## LiInO₂ in I4₁/amd, +2.4% isotropic strain within the (100) plane
GGA-PBEsol results
average volume per atom: 11 Å3/atom